{"formula": "O dangling bond with one Si back-bond near the SiO2/Si0.5Ge0.5(001) interface, with the Si0.5Ge0.5 strained to Si", "case": "5.3 Å into the amorphous SiO2 from interface 1, total charge 0, reaction: O-H + H′2 → O-H′ + HH′", "xc": "r²SCAN+rVV10", "remark": "one path at one site in one model; the same calculation in HSE06 missed its lab check", "TS energy vs. isolated neutral passivated site + H2(g) [eV]": 2.78}
{"formula": "dangling bond on an As atom bonded to one Al, one Ga and one In, near the interface of Al2O3 with As-terminated In0.5Ga0.5As(001)", "case": "1.1 Å into the In0.5Ga0.5As from interface 1, the upper As-terminated (001) face of In0.5Ga0.5As against Al2O3, total charge 0, reaction: As-H + H′2 → As-H′ + HH′", "xc": "r²SCAN+rVV10", "remark": "one path at one site in one model; an end point may not be fully relaxed; more than one step, with one saddle converged; not checked against measurements", "TS energy vs. isolated neutral passivated site + H2(g) [eV]": 1.14}
{"formula": "N dangling bond (backed by three Si) near the interface of Si3N4 on Si(111)", "case": "5.2 Å into the amorphous Si3N4 from interface 1, total charge 0, reaction: N-H + H′2 → N-H′ + HH′", "xc": "HISS", "remark": "one path at one site in one model; more than one step, with one saddle converged; not checked against measurements", "TS energy vs. isolated neutral passivated site + H2(g) [eV]": 2.34}